1. tetragonal ordered Mg₀.₅Zn₀.₅Te (#122), (110) facet, slab thickness = 20.0 Å: PBEsol+D3(BJ) electron affinity (EA) 3.65 eV